First-principles data

Q: What does transition-state theory on ωB97M-V//r²SCAN+rVV10 give for (dimethylamino)trimethylsilane adsorbed on α-cristobalite SiO2(101) with 4.9 single silanols per nm² (1.63 nm² cell) (remark: not checked against measurements)?
A: The Arrhenius parameter E<sub>a</sub> of molecular desorption at 250 °C is 0.89 eV, the base-10 logarithm of the rate constant for desorption of the intact molecule in s⁻¹ at 150 °C is 7.5, the base-10 logarithm of the rate constant for desorption of the intact molecule in s⁻¹ at 250 °C is 9.5, the base-10 logarithm of the rate constant for desorption of the intact molecule in s⁻¹ at 350 °C is 10.9 and the base-10 logarithm of the rate constant for desorption of the intact molecule in s⁻¹ at 450 °C is 11.8.

Q: What does transition-state theory on rev-vdW-DF2//r²SCAN+rVV10 give for tetrakis(dimethylamido)hafnium adsorbed on a full inhibitor layer of bis(dimethylamino)dimethylsilane (bound by SiMe2(NMe2)2 + H* → SiC4H12N* + C2H7N; 2.0 per nm²), less one molecule per cell, on OH/NH-covered β-Si<sub>3</sub>N<sub>4</sub>(0001), with 6.0 OH nm⁻² and 6.0 NH nm⁻² (1.50 nm² cell) (remark: not checked against measurements; the slab has a lower form; with estimated vibrations)?
A: The Arrhenius parameter E<sub>a</sub> of molecular desorption at 250 °C is 0.90 eV, the base-10 logarithm of the rate constant for desorption of the intact molecule in s⁻¹ at 150 °C is 8.3, the base-10 logarithm of the rate constant for desorption of the intact molecule in s⁻¹ at 250 °C is 10.4 and the base-10 logarithm of the rate constant for desorption of the intact molecule in s⁻¹ at 350 °C is 11.8.

Q: What does transition-state theory on rev-vdW-DF2//r²SCAN+rVV10 give for bis(ethylcyclopentadienyl)ruthenium adsorbed on a full inhibitor layer of acetic acid (bound by AcOH + OH* → C2H3O2* + H2O; 6.7 per nm²) on amorphous HfO<sub>2</sub> with 6.7×10¹⁴ OH/cm² (1.19 nm² cell) (remark: not checked against measurements; one patch of a glass that a learned potential made; with estimated vibrations)?
A: The Arrhenius parameter E<sub>a</sub> of molecular desorption at 250 °C is 0.54 eV, the base-10 logarithm of the rate constant for desorption of the intact molecule in s⁻¹ at 150 °C is 11.7 and the base-10 logarithm of the rate constant for desorption of the intact molecule in s⁻¹ at 250 °C is 13.0.

Q: What does transition-state theory on r²SCAN+rVV10 give for RuO4 adsorbed on a full inhibitor layer of hexafluoroacetylacetone (enol) (bound by Hhfac → C5HO2F6* + ½ H2; 2.7 per nm²) on bare (111) face of copper (1.48 nm² cell) (remark: not checked against measurements; the inhibitors move aside, over an unknown barrier; with estimated vibrations)?
A: The Arrhenius parameter E<sub>a</sub> of molecular desorption at 250 °C is 3.73 eV, the log10 of the pre-exponential factor for molecular desorption in s⁻¹ at 250 °C is 17.0, the base-10 logarithm of the rate constant for desorption of the intact molecule in s⁻¹ at 150 °C is -27.4, the base-10 logarithm of the rate constant for desorption of the intact molecule in s⁻¹ at 250 °C is -18.9 and the base-10 logarithm of the rate constant for desorption of the intact molecule in s⁻¹ at 350 °C is -13.2.

Q: What does transition-state theory on HSE06-D3(BJ)//r²SCAN+rVV10 give for MoOCl4 adsorbed on a full inhibitor layer of (dimethylamino)trimethylsilane (bound by SiMe3(NMe2) + H* → SiC3H9* + C2H7N; 2.7 per nm²), less one molecule per cell, on amorphous Al<sub>2</sub>O<sub>3</sub> with 7.2×10¹⁴ OH/cm² (1.11 nm² cell) (remark: not checked against measurements; one patch of a glass that a learned potential made; the slab has a lower form; with estimated vibrations)?
A: The Arrhenius parameter E<sub>a</sub> of molecular desorption at 400 °C is 0.87 eV, the base-10 logarithm of the rate constant for desorption of the intact molecule in s⁻¹ at 250 °C is 8.2, the base-10 logarithm of the rate constant for desorption of the intact molecule in s⁻¹ at 400 °C is 10.1 and the base-10 logarithm of the rate constant for desorption of the intact molecule in s⁻¹ at 550 °C is 11.2.

Q: What does transition-state theory on r²SCAN+rVV10 give for MoO2Cl2 adsorbed on TiN(111) with a full monolayer of O at the next-layer N lattice sites and 1/3 ML H bonded to O (0.93 nm² cell) (remark: not checked against measurements; crowded by its periodic images; the adsorbed molecule is an ion)?
A: The Arrhenius parameter E<sub>a</sub> of molecular desorption at 250 °C is 1.25 eV, the log10 of the pre-exponential factor for molecular desorption in s⁻¹ at 250 °C is 17.5, the base-10 logarithm of the rate constant for desorption of the intact molecule in s⁻¹ at 150 °C is 2.6, the base-10 logarithm of the rate constant for desorption of the intact molecule in s⁻¹ at 250 °C is 5.5, the base-10 logarithm of the rate constant for desorption of the intact molecule in s⁻¹ at 350 °C is 7.4 and the base-10 logarithm of the rate constant for desorption of the intact molecule in s⁻¹ at 450 °C is 8.7.

Q: What does transition-state theory on optB88-vdW//r²SCAN+rVV10 give for MoCl5 adsorbed on a full inhibitor layer of pentanenitrile (bound by BuCN → C5H8N* + ½ H2; 2.7 per nm²) on bare (110) face of tungsten (1.48 nm² cell) (remark: not checked against measurements; with estimated vibrations)?
A: The Arrhenius parameter E<sub>a</sub> of molecular desorption at 400 °C is 1.67 eV, the base-10 logarithm of the rate constant for desorption of the intact molecule in s⁻¹ at 250 °C is 2.6, the base-10 logarithm of the rate constant for desorption of the intact molecule in s⁻¹ at 400 °C is 6.2 and the base-10 logarithm of the rate constant for desorption of the intact molecule in s⁻¹ at 550 °C is 8.4.

Task: estimate the transition-state theory on optB88-vdW//r²SCAN+rVV10 result for tetrakis(ethylmethylamido)hafnium adsorbed on a full inhibitor layer of butanal (bound by butanal → C4H7O* + ½ H2; 3.8 per nm²), less one molecule per cell, on bare (0001) face of ruthenium (1.57 nm² cell) (remark: not checked against measurements; with estimated vibrations).
Answer: Arrhenius parameter E<sub>a</sub> of molecular desorption at 250 °C 1.25 eV, base-10 logarithm of the rate constant for desorption of the intact molecule in s⁻¹ at 150 °C 5.5, base-10 logarithm of the rate constant for desorption of the intact molecule in s⁻¹ at 250 °C 8.4 and base-10 logarithm of the rate constant for desorption of the intact molecule in s⁻¹ at 350 °C 10.3

Task: estimate the transition-state theory on r²SCAN+rVV10 result for tris(tert-butoxy)(hydroxy)silane adsorbed on bare (110) face of molybdenum (1.12 nm² cell) (remark: crowded by its periodic images; the adsorbed molecule has a nearly broken bond).
Answer: Arrhenius parameter E<sub>a</sub> of molecular desorption at 250 °C 1.98 eV, log10 of the pre-exponential factor for molecular desorption in s⁻¹ at 250 °C 20.5, base-10 logarithm of the rate constant for desorption of the intact molecule in s⁻¹ at 150 °C -3.1, base-10 logarithm of the rate constant for desorption of the intact molecule in s⁻¹ at 250 °C 1.4, base-10 logarithm of the rate constant for desorption of the intact molecule in s⁻¹ at 350 °C 4.5 and base-10 logarithm of the rate constant for desorption of the intact molecule in s⁻¹ at 450 °C 6.6

Task: estimate the transition-state theory on HSE06-D3(BJ)//r²SCAN+rVV10 result for tetrakis(dimethylamido)hafnium adsorbed on a full inhibitor layer of acetylacetone (enol) (bound by Hacac + OH* → C5H7O2* + H2O; 3.1 per nm²) on amorphous Ta<sub>2</sub>O<sub>5</sub> with 4.7×10¹⁴ OH/cm² (1.27 nm² cell) (remark: not checked against measurements; one patch of a glass that a learned potential made; the slab has a lower form; with estimated vibrations).
Answer: Arrhenius parameter E<sub>a</sub> of molecular desorption at 250 °C 0.78 eV, base-10 logarithm of the rate constant for desorption of the intact molecule in s⁻¹ at 150 °C 9.8, base-10 logarithm of the rate constant for desorption of the intact molecule in s⁻¹ at 250 °C 11.6 and base-10 logarithm of the rate constant for desorption of the intact molecule in s⁻¹ at 350 °C 12.8

Q: What does transition-state theory on HSE06-D3(BJ)//r²SCAN+rVV10 give for H2O adsorbed on a full inhibitor layer of butanethiol (bound by BuSH + OH* → C4H9S* + H2O; 3.0 per nm²) on hydroxylated monoclinic ZrO2(-111), with 4.5 bridging OH per nm² (1.33 nm² cell) (remark: r2SCAN+rVV10 missed its lab check on layers' densities and losses)?
A: The Arrhenius parameter E<sub>a</sub> of molecular desorption at 250 °C is 0.77 eV, the base-10 logarithm of the rate constant for desorption of the intact molecule in s⁻¹ at 150 °C is 7.1, the base-10 logarithm of the rate constant for desorption of the intact molecule in s⁻¹ at 250 °C is 8.9, the base-10 logarithm of the rate constant for desorption of the intact molecule in s⁻¹ at 350 °C is 10.1 and the base-10 logarithm of the rate constant for desorption of the intact molecule in s⁻¹ at 450 °C is 10.9.

Task: estimate the transition-state theory on HSE06-D3(BJ)//r²SCAN+rVV10 result for Mo(CO)6 adsorbed on amorphous TiO<sub>2</sub> with 4.1×10¹⁴ OH/cm² (1.46 nm² cell) (remark: not checked against measurements; one patch of a glass that a learned potential made).
Answer: Arrhenius parameter E<sub>a</sub> of molecular desorption at 250 °C 0.82 eV, base-10 logarithm of the rate constant for desorption of the intact molecule in s⁻¹ at 150 °C 7.1, base-10 logarithm of the rate constant for desorption of the intact molecule in s⁻¹ at 250 °C 9.0, base-10 logarithm of the rate constant for desorption of the intact molecule in s⁻¹ at 350 °C 10.2 and base-10 logarithm of the rate constant for desorption of the intact molecule in s⁻¹ at 450 °C 11.1

Task: estimate the transition-state theory on optB88-vdW//r²SCAN+rVV10 result for MoCl5 adsorbed on a full inhibitor layer of pyridine (bound by pyridine → C5H4N* + H*; 3.8 per nm²), less one molecule per cell, on bare (001) face of TiSi<sub>2</sub> in the C54 structure (Strukturbericht notation) (1.57 nm² cell) (remark: not checked against measurements; the slab has a lower form; with estimated vibrations).
Answer: Arrhenius parameter E<sub>a</sub> of molecular desorption at 400 °C 3.90 eV, base-10 logarithm of the rate constant for desorption of the intact molecule in s⁻¹ at 250 °C -18.3, base-10 logarithm of the rate constant for desorption of the intact molecule in s⁻¹ at 400 °C -9.9 and base-10 logarithm of the rate constant for desorption of the intact molecule in s⁻¹ at 550 °C -4.5

Task: estimate the transition-state theory on optB88-vdW//r²SCAN+rVV10 result for butanal adsorbed on amorphous MoO<sub>3</sub> slab with a surface OH density of 4.1 per nm², modeling the native oxide on molybdenum (1.46 nm² cell) (remark: not checked against measurements; one patch of a glass that a learned potential made).
Answer: Arrhenius parameter E<sub>a</sub> of molecular desorption at 250 °C 1.03 eV, base-10 logarithm of the rate constant for desorption of the intact molecule in s⁻¹ at 150 °C 5.2, base-10 logarithm of the rate constant for desorption of the intact molecule in s⁻¹ at 250 °C 7.6, base-10 logarithm of the rate constant for desorption of the intact molecule in s⁻¹ at 350 °C 9.2 and base-10 logarithm of the rate constant for desorption of the intact molecule in s⁻¹ at 450 °C 10.3

Task: estimate the transition-state theory on r²SCAN+rVV10 result for (cyclopentadienyl)trimethoxohafnium adsorbed on Cu<sub>2</sub>O(100) surface bearing 5.6 bridging OH groups per nm², representing the native oxide of copper (1.43 nm² cell) (remark: not checked against measurements).
Answer: Arrhenius parameter E<sub>a</sub> of molecular desorption at 250 °C 1.28 eV, log10 of the pre-exponential factor for molecular desorption in s⁻¹ at 250 °C 21.6, base-10 logarithm of the rate constant for desorption of the intact molecule in s⁻¹ at 150 °C 6.3, base-10 logarithm of the rate constant for desorption of the intact molecule in s⁻¹ at 250 °C 9.3, base-10 logarithm of the rate constant for desorption of the intact molecule in s⁻¹ at 350 °C 11.2 and base-10 logarithm of the rate constant for desorption of the intact molecule in s⁻¹ at 450 °C 12.6

Q: What does transition-state theory on rev-vdW-DF2//r²SCAN+rVV10 give for SiCl4 adsorbed on bare Si(100), with buckled dimers (p(2×2)) (1.18 nm² cell) (remark: this method missed its lab check on desorption)?
A: The Arrhenius parameter E<sub>a</sub> of molecular desorption at 250 °C is 0.31 eV, the base-10 logarithm of the rate constant for desorption of the intact molecule in s⁻¹ at 150 °C is 11.8, the base-10 logarithm of the rate constant for desorption of the intact molecule in s⁻¹ at 250 °C is 12.6 and the base-10 logarithm of the rate constant for desorption of the intact molecule in s⁻¹ at 350 °C is 13.0.